Calculated properties

[DFT-PBEsol] BaSrAs2 (P-6m2), on the lattice of BaCaAs2: DOS within ~0.2 eV of EF = 0.111 states/eV per atom
[r²SCAN+SOC] gamma′-tetracobalt nitride: magnetic moment per atom = 1.35 μB per atom
[DFT-r2SCAN] ZrTi5Ga2N2 (Amm2): DOS within ~0.2 eV of EF = 0.548 states/eV per atom
[DFT-r2SCAN] V4PdPt (P2/m): atomic volume = 13.8 A^3/atom